Computed values

1. zinc-blende GaN: vdW-DF2 TO phonon frequency at Γ 485 cm⁻¹; vs expt.: zone-centre TO phonon 555 cm⁻¹ (zincblende, 298 K, Raman)
2. Cu3N (Pm-3m): r2SCAN+D4 (remark: the highest polar mode's) TO phonon frequency at Γ 680 cm⁻¹
3. zinc-blende HgSe (F-43m): PBEsol TO phonon frequency at Γ 124 cm⁻¹; vs expt.: zone-centre TO phonon 121 cm⁻¹ (cubic)
4. 1T-PtS2: PBEsol (remark: the highest polar mode's) TO phonon frequency at Γ 322 cm⁻¹
5. CsCl-type CsI (Pm-3m): optB86b-vdW TO phonon frequency at Γ 64.2 cm⁻¹; vs expt.: zone-centre TO phonon 62 cm⁻¹ (infrared reflectivity oscillator fit)
6. cubic BN: r2SCAN+D3 TO phonon frequency at Γ 1053 cm⁻¹; vs expt.: zone-centre TO phonon 130.9 meV (zincblende)
7. cubic NbC: vdW-DF2 TO phonon frequency at Γ 458 cm⁻¹; vs expt.: zone-centre TO phonon 17 THz (zone-centre optical mode, TO and LO not distinguished)
8. orthorhombic NdGaO3: HSE06+D3 (remark: the highest polar mode's) TO phonon frequency at Γ 624 cm⁻¹